Computed values

Task: estimate the SevenNet-l3i5 (machine-learned potential) result for the $\mathrm{La_{Y}}$ defect in Y$_{2}$O$_{3}$ (R$\bar{3}$c) (on 1 of 12 sublattice sites).
Answer: energy of substitution 0.34 eV